{"compound": "Sr2NiGe (strontium nickel germanide)", "space_group": "R3m, No. 160", "system": "Al(Ge), 1/7 substitution", "method": "r²SCAN", "a-axis length [Å]": 4.227, "unit-cell parameter c [Å]": 24.59, "mean distance between the dopant and its 3 nearest neighbours [Å]": 2.448, "volume change per atom [%]": -0.032}
{"compound": "Ru", "space_group": "Fm-3m, No. 225", "method": "r²SCAN", "a-axis length [Å]": 3.785, "crystal density [g/cm^3]": 12.38, "avg. NN distance rNN [Å]": 2.677, "shortest interatomic distance d_min [Å]": 2.677, "experiment": "Ru (hexagonal close packed, P63/mmc): density 12.2 g/cm³"}